Calculated properties

SG4 predicts that Sn2ZrS3Te3 (P3m1) (remark: doubtful: it includes the strain energy of another functional's geometry) has a formation energy of -0.54 eV per atom.

DFT-r2SCAN predicts that Al4NiCoRu2 (Immm) has a formation energy of -0.72 eV per atom.